Relaxed structures from a DFT study of these cases:
- a layer of atomic N on the Si/Ti-terminated Ti5Si3(0001) surface; 4.2 N atoms/nm²
- subsurface interstitial N under the Si/Ti-terminated Ti5Si3(0001) surface
- inward diffusion of N at the Si/Ti-terminated Ti5Si3(0001) surface
- outward diffusion of N at the Si/Ti-terminated Ti5Si3(0001) surface
- the transition state for diffusion of N into the Si/Ti-terminated Ti5Si3(0001) surface

They can include metastable forms, forms that only their symmetry keeps from distorting, and reference structures, such as a clean host or a free molecule. Many lattices were held, and may come from another functional. Learned potentials proposed many of the starting structures, and made any amorphous part.

A slab (2 N, 18 Si and 28 Ti atoms), relaxed in rev-vdW-DF2 with the first 16 atoms held:
48
Lattice="7.4436 0 0 -3.7218 6.4463 0 0 0 26.3" pbc="T T F"
Si 2.915 0 5.5
Ti 5.585 0 5.5
Ti 0.929 1.609 5.5
Si -1.458 2.524 5.5
Si 2.264 3.922 5.5
Ti -2.793 4.837 5.5
Ti 3.722 2.149 6.776
Ti 0 4.298 6.776
Ti 1.858 0 8.052
Si 4.529 0 8.052
Ti -0.929 1.609 8.052
Si 1.458 2.524 8.052
Si -2.264 3.922 8.052
Ti 2.793 4.837 8.052
Ti 3.722 2.149 9.328
Ti 0 4.298 9.328
Si 2.916 0 10.573
Ti 5.594 0 10.641
Ti 0.916 1.6 10.587
Si 5.978 2.536 10.618
Si 2.257 3.911 10.618
Ti 4.638 4.846 10.587
Ti 3.719 2.125 11.88
Ti -0.003 4.322 11.88
Ti 1.831 0 13.075
Si 1.445 2.525 13.114
Si 5.167 3.921 13.114
Ti 6.495 1.611 13.183
Ti 2.773 4.835 13.183
Si 4.5 0 13.25
Ti 3.706 2.206 14.469
Ti -0.016 4.24 14.469
Si 2.854 0 15.497
Ti 0.841 1.605 15.575
Ti 4.563 4.841 15.575
Ti 5.625 0 15.759
Si 5.916 2.578 15.901
Si 2.194 3.868 15.901
Ti 3.698 1.767 17.27
Ti -0.024 4.679 17.27
Ti 1.413 0 17.846
Si 1.41 2.678 17.99
Si 5.132 3.768 17.99
Ti -0.871 1.613 18.334
Ti 2.851 4.834 18.334
N 3.184 0 18.388
Si 4.756 0 19.001
N 7.341 0 18.996

A slab (2 N, 18 Si and 28 Ti atoms), relaxed in rev-vdW-DF2 with the first 16 atoms held:
48
Lattice="7.4436 0 0 -3.7218 6.4463 0 0 0 26.3" pbc="T T F"
Si 2.915 0 5.5
Ti 5.585 0 5.5
Ti 0.929 1.609 5.5
Si -1.458 2.524 5.5
Si 2.264 3.922 5.5
Ti -2.793 4.837 5.5
Ti 3.722 2.149 6.776
Ti 0 4.298 6.776
Ti 1.858 0 8.052
Si 4.529 0 8.052
Ti -0.929 1.609 8.052
Si 1.458 2.524 8.052
Si -2.264 3.922 8.052
Ti 2.793 4.837 8.052
Ti 3.722 2.149 9.328
Ti 0 4.298 9.328
Si 2.922 0 10.604
Ti 5.598 0.003 10.61
Ti 0.922 1.6 10.616
Si -1.46 2.534 10.609
Si 2.261 3.918 10.593
Ti -2.798 4.849 10.596
Ti 3.716 2.151 11.874
Ti 0.008 4.299 11.876
Si -2.257 3.933 13.128
Ti 2.799 4.852 13.126
Ti 1.85 0.008 13.154
Ti -0.929 1.61 13.172
Si 1.455 2.539 13.177
Si 0.803 6.441 13.16
Ti 3.751 2.16 14.41
Ti -0.019 4.295 14.465
Ti -2.787 4.849 15.643
Si 2.945 0.012 15.724
Ti 5.592 0.014 15.669
Ti 0.932 1.604 15.685
Si 2.25 3.923 15.684
Si -1.456 2.56 15.843
Ti 3.656 2.171 17.011
Ti 0.071 4.359 17.287
Si 5.219 3.721 18.005
Ti 2.954 4.978 18.119
Si 4.577 0.187 18.193
Ti -0.733 1.464 18.233
Ti 1.836 0.028 18.276
Si 1.546 2.588 18.267
N -0.334 5.487 18.83
N -3.641 6.334 19.048

A slab (2 N, 18 Si and 28 Ti atoms), relaxed in rev-vdW-DF2 with the first 16 atoms held:
48
Lattice="7.4436 0 0 -3.7218 6.4463 0 0 0 26.3" pbc="T T F"
Si 2.915 0 5.5
Ti 5.585 0 5.5
Ti 0.929 1.609 5.5
Si -1.458 2.524 5.5
Si 2.264 3.922 5.5
Ti -2.793 4.837 5.5
Ti 3.722 2.149 6.776
Ti 0 4.298 6.776
Ti 1.858 0 8.052
Si 4.529 0 8.052
Ti -0.929 1.609 8.052
Si 1.458 2.524 8.052
Si -2.264 3.922 8.052
Ti 2.793 4.837 8.052
Ti 3.722 2.149 9.328
Ti 0 4.298 9.328
Ti 5.598 0.002 10.596
Ti 0.923 1.598 10.622
Si 5.98 2.533 10.606
Si 2.262 3.917 10.595
Ti -2.798 4.849 10.596
Si -0.797 6.446 10.606
Ti 3.716 2.15 11.878
Ti 0.004 4.293 11.878
Si 4.526 0.001 13.134
Si -2.262 3.92 13.135
Ti 2.801 4.851 13.131
Ti 1.858 0.002 13.164
Ti -0.927 1.61 13.164
Si 1.466 2.539 13.185
Ti 3.736 2.132 14.457
Ti -0.021 4.302 14.457
Ti 5.626 0.026 15.625
Si 2.281 3.951 15.583
Ti -2.79 4.886 15.625
Ti 0.923 1.599 15.662
Si 5.945 2.581 15.774
Si -0.738 6.439 15.774
Ti 3.432 2.275 17.245
Ti 0.254 4.11 17.245
Si 4.407 0.029 18.089
Si -2.179 3.831 18.089
Ti 6.293 1.532 18.153
Ti 2.966 5.137 18.163
Ti -1.82 6.216 18.153
Si 1.2 2.077 18.351
N 2.05 3.552 18.599
N 0.348 0.602 19.007

A slab (2 N, 18 Si and 28 Ti atoms), relaxed in rev-vdW-DF2 with the first 16 atoms held:
48
Lattice="7.4436 0 0 -3.7218 6.4463 0 0 0 26.3" pbc="T T F"
Si 2.915 0 5.5
Ti 5.585 0 5.5
Ti 0.929 1.609 5.5
Si -1.458 2.524 5.5
Si 2.264 3.922 5.5
Ti -2.793 4.837 5.5
Ti 3.722 2.149 6.776
Ti 0 4.298 6.776
Ti 1.858 0 8.052
Si 4.529 0 8.052
Ti -0.929 1.609 8.052
Si 1.458 2.524 8.052
Si -2.264 3.922 8.052
Ti 2.793 4.837 8.052
Ti 3.722 2.149 9.328
Ti 0 4.298 9.328
Si 2.922 0 10.601
Ti 5.596 0 10.611
Ti 0.923 1.599 10.609
Si -1.461 2.53 10.604
Si 2.261 3.916 10.605
Ti -2.799 4.848 10.609
Ti 3.723 2.146 11.877
Ti 0.001 4.3 11.877
Ti 1.846 0 13.144
Si 1.461 2.532 13.15
Si 4.518 0 13.163
Ti -0.925 1.602 13.155
Si -2.261 3.914 13.15
Ti 2.797 4.845 13.155
Ti 3.723 2.148 14.442
Ti 0.001 4.298 14.442
Si 2.939 0 15.71
Ti 5.606 0 15.68
Ti 0.937 1.605 15.659
Si -1.457 2.539 15.705
Si 2.265 3.908 15.705
Ti -2.784 4.842 15.659
Ti 3.739 2.104 17.093
Ti 0.017 4.342 17.093
Ti -0.864 1.623 18.185
Si 1.519 2.625 18.199
Si -2.203 3.822 18.198
Ti 2.858 4.823 18.185
Si 4.568 0 18.292
Ti 1.781 0 18.393
N 0.704 1.375 19.194
N 4.426 5.071 19.194

A slab (2 N, 18 Si and 28 Ti atoms), relaxed in rev-vdW-DF2 with the first 16 atoms held:
48
Lattice="7.4436 0 0 -3.7218 6.4463 0 0 0 26.3" pbc="T T F"
Si 2.915 0 5.5
Ti 5.585 0 5.5
Ti 0.929 1.609 5.5
Si -1.458 2.524 5.5
Si 2.264 3.922 5.5
Ti -2.793 4.837 5.5
Ti 3.722 2.149 6.776
Ti 0 4.298 6.776
Ti 1.858 0 8.052
Si 4.529 0 8.052
Ti -0.929 1.609 8.052
Si 1.458 2.524 8.052
Si -2.264 3.922 8.052
Ti 2.793 4.837 8.052
Ti 3.722 2.149 9.328
Ti 0 4.298 9.328
Si 2.921 0 10.602
Ti 5.596 0 10.609
Ti 0.924 1.6 10.609
Si -1.46 2.529 10.602
Si 2.261 3.917 10.602
Ti -2.798 4.847 10.609
Ti 3.721 2.147 11.874
Ti 0.002 4.298 11.874
Ti 1.852 0.002 13.148
Ti -0.926 1.604 13.144
Ti 2.795 4.844 13.149
Si 4.525 0.002 13.167
Si 1.458 2.529 13.166
Si -2.263 3.92 13.164
Ti 3.713 2.151 14.428
Ti 0.004 4.306 14.428
Si 3.016 0.001 15.721
Ti 0.89 1.531 15.675
Si -1.498 2.594 15.673
Si 2.213 3.835 15.722
Ti -2.84 4.92 15.666
Ti 1.951 6.441 15.676
N -3.718 6.439 16.889
Ti 3.752 2.158 17.122
Ti -0.023 4.277 17.122
Ti -0.881 1.526 18.017
Si 1.496 2.569 18.238
Ti 2.914 4.973 18.152
Ti -2.042 6.41 18.152
Si 0.75 6.435 18.24
Si -2.205 3.82 18.346
N -2.994 5.187 19.27

A slab (2 N, 18 Si and 28 Ti atoms), relaxed in rev-vdW-DF2 with the first 16 atoms held:
48
Lattice="7.4436 0 0 -3.7218 6.4463 0 0 0 26.3" pbc="T T F"
Si 2.915 0 5.5
Ti 5.585 0 5.5
Ti 0.929 1.609 5.5
Si -1.458 2.524 5.5
Si 2.264 3.922 5.5
Ti -2.793 4.837 5.5
Ti 3.722 2.149 6.776
Ti 0 4.298 6.776
Ti 1.858 0 8.052
Si 4.529 0 8.052
Ti -0.929 1.609 8.052
Si 1.458 2.524 8.052
Si -2.264 3.922 8.052
Ti 2.793 4.837 8.052
Ti 3.722 2.149 9.328
Ti 0 4.298 9.328
Si 2.922 0 10.603
Ti 5.596 0 10.61
Ti 0.924 1.6 10.609
Si -1.461 2.53 10.603
Si 2.261 3.916 10.603
Ti -2.798 4.846 10.61
Ti 3.722 2.149 11.877
Ti 0 4.298 11.877
Ti 1.849 0 13.143
Ti -0.924 1.601 13.142
Ti 2.798 4.845 13.143
Si 4.524 0 13.166
Si 1.46 2.528 13.165
Si -2.262 3.918 13.166
Ti 3.721 2.149 14.435
Ti 0 4.298 14.435
Si 3.01 0 15.748
Ti 5.667 0 15.665
Ti 0.888 1.539 15.665
Si -1.505 2.606 15.744
Si 2.217 3.839 15.748
Ti -2.833 4.907 15.665
N 0 0 16.752
Ti 3.723 2.149 17.109
Ti -0.001 4.297 17.109
Si 4.405 0 18.167
Ti -0.81 1.403 18.16
Si 1.519 2.631 18.167
Si -2.205 3.819 18.171
Ti 2.914 5.043 18.161
Ti -2.102 6.444 18.161
N -0.004 0.006 19.222

A slab (2 N, 18 Si and 28 Ti atoms), relaxed in rev-vdW-DF2 with the first 16 atoms held:
48
Lattice="7.4436 0 0 -3.7218 6.4463 0 0 0 26.3" pbc="T T F"
Si 2.915 0 5.5
Ti 5.585 0 5.5
Ti 0.929 1.609 5.5
Si -1.458 2.524 5.5
Si 2.264 3.922 5.5
Ti -2.793 4.837 5.5
Ti 3.722 2.149 6.776
Ti 0 4.298 6.776
Ti 1.858 0 8.052
Si 4.529 0 8.052
Ti -0.929 1.609 8.052
Si 1.458 2.524 8.052
Si -2.264 3.922 8.052
Ti 2.793 4.837 8.052
Ti 3.722 2.149 9.328
Ti 0 4.298 9.328
Si 2.919 0 10.62
Ti 5.596 0 10.607
Ti 0.924 1.6 10.607
Si -1.459 2.528 10.62
Si 2.262 3.918 10.62
Ti -2.798 4.846 10.607
Ti 3.722 2.148 11.866
Ti 0 4.298 11.866
Si 4.459 0 13.144
Si 1.492 2.584 13.143
Si -2.23 3.861 13.144
Ti 1.764 0 13.185
Ti -0.882 1.527 13.185
Ti 2.84 4.918 13.185
Ti 3.721 2.148 14.437
Ti 0 4.297 14.437
N -3.722 6.446 14.403
Ti 0.878 1.521 15.618
Ti -2.844 4.925 15.618
Ti 1.965 6.446 15.618
Si -1.501 2.599 15.754
Si 2.221 3.846 15.755
Si -0.72 6.446 15.756
Ti 3.723 2.148 17.116
Ti -0.001 4.296 17.116
Si 1.491 2.58 18.107
Si -2.231 3.864 18.109
Si 0.74 6.445 18.107
Ti 1.708 0 18.163
Ti -0.853 1.479 18.161
Ti 2.868 4.966 18.162
N 3.72 6.444 19.001

A slab (2 N, 18 Si and 28 Ti atoms), relaxed in rev-vdW-DF2 with the first 16 atoms held:
48
Lattice="7.4436 0 0 -3.7218 6.4463 0 0 0 26.3" pbc="T T F"
Si 2.915 0 5.5
Ti 5.585 0 5.5
Ti 0.929 1.609 5.5
Si -1.458 2.524 5.5
Si 2.264 3.922 5.5
Ti -2.793 4.837 5.5
Ti 3.722 2.149 6.776
Ti 0 4.298 6.776
Ti 1.858 0 8.052
Si 4.529 0 8.052
Ti -0.929 1.609 8.052
Si 1.458 2.524 8.052
Si -2.264 3.922 8.052
Ti 2.793 4.837 8.052
Ti 3.722 2.149 9.328
Ti 0 4.298 9.328
Si 2.925 0.001 10.615
Ti 5.598 0.004 10.586
Ti 0.921 1.595 10.621
Si -1.462 2.534 10.616
Si 2.26 3.915 10.581
Ti -2.796 4.85 10.586
Ti 3.716 2.155 11.877
Ti 0.008 4.296 11.877
Si 4.532 0.003 13.129
Si -2.264 3.927 13.127
Ti 2.815 4.876 13.059
Ti 1.865 0.003 13.186
Ti -0.93 1.617 13.188
Si 1.461 2.53 13.182
Ti 3.793 2.103 14.441
Ti -0.076 4.335 14.44
Si 2.186 3.788 15.314
Ti 0.899 1.558 15.718
Ti 4.606 4.888 15.747
Si 3.006 0.031 15.798
Si -1.477 2.62 15.8
Ti 1.928 6.434 15.75
N 2.68 4.643 16.791
Ti 3.512 2.447 17.182
Ti 0.363 4.266 17.182
Ti 6.418 1.77 18.204
Ti -1.677 6.444 18.202
Si 4.537 0.188 18.266
Si -2.106 4.024 18.263
Ti 3.192 5.53 18.388
Si 1.377 2.386 18.582
N 0.483 0.836 19.038

A slab (2 N, 18 Si and 28 Ti atoms), relaxed in rev-vdW-DF2 with the first 16 atoms held:
48
Lattice="7.4436 0 0 -3.7218 6.4463 0 0 0 26.3" pbc="T T F"
Si 2.915 0 5.5
Ti 5.585 0 5.5
Ti 0.929 1.609 5.5
Si -1.458 2.524 5.5
Si 2.264 3.922 5.5
Ti -2.793 4.837 5.5
Ti 3.722 2.149 6.776
Ti 0 4.298 6.776
Ti 1.858 0 8.052
Si 4.529 0 8.052
Ti -0.929 1.609 8.052
Si 1.458 2.524 8.052
Si -2.264 3.922 8.052
Ti 2.793 4.837 8.052
Ti 3.722 2.149 9.328
Ti 0 4.298 9.328
Si 2.925 0.001 10.619
Ti 5.598 0.002 10.584
Ti 0.922 1.597 10.616
Si -1.461 2.534 10.62
Si 2.259 3.914 10.577
Ti -2.797 4.85 10.584
Ti 3.718 2.156 11.878
Ti 0.009 4.298 11.878
Ti 2.817 4.88 13.039
Si 4.541 0.002 13.137
Si -2.269 3.934 13.137
Ti 1.867 0.005 13.199
Ti -0.929 1.619 13.199
Si 1.454 2.518 13.169
Ti 3.814 2.093 14.434
Ti -0.095 4.349 14.434
Si 2.169 3.757 15.225
Ti 0.893 1.547 15.756
Ti 4.558 4.977 15.815
Ti 2.031 6.436 15.815
Si 3.073 0.039 15.867
Si -1.503 2.681 15.867
N 2.598 4.501 16.745
N 0.104 0.18 17.071
Ti 3.514 2.454 17.169
Ti 0.367 4.27 17.169
Ti 1.817 0.078 18.149
Ti -0.842 1.613 18.149
Si 4.455 0.18 18.267
Si -2.072 3.948 18.267
Ti 2.996 5.19 18.418
Si 1.462 2.533 18.741
